Zr2Al [I4/mcm] (+1.6% biaxial strain in the (001) plane) was studied in PBEsol, where its strain normal to the (001) plane equals -2.128 %.
Ga2 In2 S1 Se3 [P3m1] (-2% biaxial strain parallel to (0001)) was studied in PBE+D3(BJ), where its volume equals 25 Å³/atom.